First-principles data

Crystal; Space group; System; Functional; Remark; Result
decomposition of chemisorbed or physisorbed SiH2Cl to surface-bound SiHCl and H on Ni/Si-terminated NiSi(111); -; -; harmonic transition-state theory on rev-vdW-DF2; this method missed its lab check on barriers; "log₁₀ of the forward rate constant k_f (s⁻¹) at 200 °C 8.2; log₁₀ of the forward rate constant k_f (s⁻¹) at 300 °C 8.9; log₁₀ of the forward rate constant k_f (s⁻¹) at 400 °C 9.5; log10 of the reverse reaction rate per site in s⁻¹ at unit coverages and 300 °C 4.9"
amorphous oxide with a metal composition of In:Ga:Zn = 3:1:1; -; "O atom (bonded to 3 In and 1 Ga; 2.87 Å from the defect) at an O vacancy (charge +2; the missing O was bonded to 4 In; nearest metals In at 2.4 Å, Ga at 2.4 Å, In at 2.6 Å, In at 2.7 Å and In at 2.7 Å)"; r²SCAN; "such values missed their lab check; a learned potential made the glass; the structure isn't a minimum in HSE06"; "oxygen-17 quadrupolar coupling C_Q -1.91 MHz; electric-field-gradient (EFG) asymmetry η 0.41"
polar orthorhombic ZrO2 (space group 29) with cation-site Cr at 6.25% and compensating O vacancies on 1.56% of the O sublattice; -; fully relaxed, single Zr30Cr2O63 SQS; LDA; -; "direction-averaged clamped-strain static permittivity 24.4; static dielectric tensor component ε_11 at fixed strain, with 1 along the long axis a 20.9; constant-strain static dielectric constant, b-axis component 26.0; ε_c at fixed strain (static, polar axis) 26.3"
Al1 Ir1; Pm-3m; free-standing [111] NW (diameter 0.96 nm), periodic Al14Ir14 cell of 28 atoms, current parallel to the wire, at 300 K; RPBE on rescaled r²SCAN geometries; "not checked against measurements; functionals differ widely on its moments; the k-mesh may miscount a channel"; "ballistic conductance G_b with E_F shifted by -0.2 eV 4.46 G₀; ballistic conductance G_b with E_F shifted by -0.1 eV 5.81 G₀; ballistic conductance G_b with E_F shifted by +0.1 eV 3.30 G₀; ballistic conductance G_b with E_F shifted by +0.2 eV 4.65 G₀"
gas-phase dissociation Zr(vinyl)4 → Zr(vinyl)3 + C2H3; -; -; ωB97M-V//ωB97X-D3(BJ); not checked against measurements; bond dissociation energy at 0 K 3.24 eV
the gas-phase dissociation Zn(NH2) → Zn + NH2; -; -; CCSD(T)//ωB97X-D3(BJ); not checked against measurements; bond dissociation energy at 0 K 1.05 eV
Si(100)-(2×1) surface with every surface dimer terminated by one Cl per atom; -; "etch step (*Si)SiCl3 + HCl(g) → *SiH + SiCl4(g) (HCl breaking the last Si-Si back bond; once the site has reacted with 2 Cl2; Ge in place of one of the site's Si neighbours), 1.18 nm² slab cell"; RPBE//r²SCAN+rVV10; "not checked against measurements; includes the strain of a crowded layer"; adsorption energy of the unreacted molecule (negative = exothermic) 0.04 eV
the reaction acac* + O* → CH3C(O)CHC(CH2)O* + OH* on Ni(111); -; acac: acetylacetonate; harmonic transition-state theory on optB88-vdW//rev-vdW-DF2; "the same calculation in rev-vdW-DF2 missed its lab check on barriers; no saddle was found on the path"; "log₁₀(k_1/s⁻¹), forward step, per site with θ = 1 for each adsorbed reactant, T = 200 °C 3.8; log₁₀(k_1/s⁻¹), forward step, per site with θ = 1 for each adsorbed reactant, T = 300 °C 5.5; log₁₀(k_1/s⁻¹), forward step, per site with θ = 1 for each adsorbed reactant, T = 400 °C 6.7; log10 of the reverse reaction rate per site in s⁻¹ at unit coverages and 300 °C 6.5"
the (22-41)[1-100] symmetric tilt grain boundary in hcp Zr; -; -; r²SCAN; "this method missed its lab check; may depend on the cell's size"; "grain boundary formation energy 0.556 J m-2; excess volume per unit area 0.07 Å"
the reaction IrO(EtCp)* → IrO* + (EtCp)* on Ir(211); -; -; optB88-vdW//rev-vdW-DF2; "the same calculation in rev-vdW-DF2 missed its lab check; no saddle, as the path falls straight to the products"; energy of the highest point on the proposed path relative to the adsorbed reactant 0.16 eV
hydrogen interstitial defect in amorphous In-Ga-Zn oxide of metal composition In:Ga:Zn = 1:1:4; -; structure 3, 156 atoms per cell; HSE06 (relaxed in HSE06) + transition-state theory with r²SCAN prefactors; "a learned potential made the glass; the activation energy is too high, to judge by measurements"; "log D (base 10, D in cm²/s) for the +1 charge state at 100 °C -16.2; log D (base 10, D in cm²/s) for the +1 charge state at 200 °C -13.2; log D (base 10, D in cm²/s) for the +1 charge state at 300 °C -11.2; log D (base 10, D in cm²/s) for the +1 charge state at 400 °C -9.8"
N(CH3)2/Mo5Si3(110) adlayer system with Si termination; -; slab cell with a surface area of 1.01 nm²; RPBE//rev-vdW-DF2; "not checked against measurements; the surface itself rearranges; a forced packing, past saturation"; E_f/adsorbate (mean) at 8.0 per nm², gas references CH4, NH3 and H2 4.52 eV
amorphous ZrO2; -; reaction Zr-O + H2O → Zr-OH + H-O of one molecule with one Zr-O bond, at one 2.02 Å bond picked as typical, with the attacked Zr bonded to 7 O, and the leaving O to 3 Zr at angles of 107° and 145° to the bond, at the transition state; r²SCAN+rVV10; "a learned potential made the glass; other bonds change too; the attacked bond doesn't fully break"; "q_Bader(attacked Zr) 2.66 e; Bader charge q(O) of the leaving atom -1.29 e; Bader charge on the O atom of the molecule -1.32 e; atoms-in-molecules (AIM) net charge of the transferred hydrogen 0.60 e"
a-Si3N4 with 4.3 NH2/nm² and 4.3 NH/nm²; -; "reaction [C4H10N]H* + Ru(EtCp)2 → [C4H10N]Ru(EtCp)* + EtCpH (Ru(EtCp)2 = bis(ethylcyclopentadienyl)ruthenium) at a full inhibitor layer of butylamine (bound by BuNH2 → C4H11N*; 1.7 per nm²), in-plane cell area 1.16 nm²"; ωB97M-V//r²SCAN+rVV10; "not checked against measurements; a spectator ligand has slipped on or left its metal; an unconfirmed saddle; its edge-sharing tetrahedra may be unusually reactive; one patch of a glass that a learned potential made; other bonds change too; the slab has a lower form"; "ΔE‡ relative to the separated reactants 2.98 eV; E_a from the adsorbed state 4.27 eV"
CH2CCHC(CH2)O* dissociation to CH2C(O)CHCCH* + H* at the (110) surface of molybdenum; -; -; r²SCAN+rVV10//rev-vdW-DF2; the same calculation in rev-vdW-DF2 missed its lab check; E_a from the adsorbed reactant 0.39 eV
Ru(0001), with a quarter layer of O in hcp hollows (2×2); -; "O atom (in O2; bonded to O, and to Ru of the surface) of reacted O3 (split into O (on Ru) and O2 (on Ru)), coverage 0.99 per nm²"; r²SCAN+rVV10; other products may be lower; "d(O–O) 1.43 Å; distance from adsorbate O to the bonded surface Ru atom 1.97 Å; vertical distance above the highest heavy atom of the adsorbate-free surface 0.7 Å"